LDA run on BaSrAl4O8 (P1) (remark: doubtful: the cell and its end members may not have kept one structure) finished: energy of mixing from SrAl2O4 and BaAl2O4 in the C2 structure = 7.760 meV/atom